Ga2AlN2As (space group P3m1) by DFT-PBEsol -> density of states within about 0.4 eV of the Fermi energy 0.143 states/eV per atom, shear modulus (VRH average) 51.23 GPa, E_VRH 134.5 GPa, elastic tensor component C11 185.0 GPa, elastic tensor component C12 67.31 GPa, elastic tensor component C13 92.83 GPa
NbTa6 (space group C2/m, #12) by DFT (r2SCAN) -> theoretical band gap 0.00 eV
Ga4Y (space group Imma, #74), (100) surface, 4.4 Å film by hybrid DFT (HSE06) -> work function 3.73 eV
Ag4In (space group R-3m), (0001) surface, 11.7 Å film by DFT (LDA) -> theoretical band gap 0.00 eV
Pt2Rh3RuIr (space group Cm, #8) by DFT (r2SCAN) -> aggregate shear-wave velocity VS 3.121 km/s, Debye temperature derived from elastic moduli 427.3 K
HfZrN2 (space group Pmmn), Na substituting for Hf, 1 in 8 by DFT (r2SCAN) -> substitution energy 2.97 eV
Au3K2CsSb2 (space group R-3m, #166), Ba substituting for Cs (Ba_{Cs}), 1 in 4 by LAK (remark: doubtful: it includes the strain energy of another functional's geometry) -> substitution energy 0.37 eV
Al3Ga4Ag (space group C2/m, #12), (010) surface, 5.8 Å film by HSE12s -> density of states within about 0.2 eV of the Fermi energy 0.317 states/eV per atom
ZrTiPt2Pd4 (space group P4/mmm) by HISS (remark: doubtful: the average over energy may be far from the value at the Fermi level itself, and can even change the other way) -> density of states within about 0.4 eV of the Fermi energy 0.205 states/eV per atom
RuNiLaBaO6 (space group I-4, #82), (100) surface, 11.1 Å film by DFT-PBEsol -> work function 4.70 eV
BiSnAu3In4 (space group P3m1, #156), Pb substituting for In (Pb_{In}) (site 2 of 4), 1 in 16 by DFT (r2SCAN) -> density of states within about 0.4 eV of the Fermi energy 0.340 states/eV per atom
ZrS2Br2 (space group P-1, #2), two-dimensional structure, 4 layers by HISS -> electron affinity χ 4.32 eV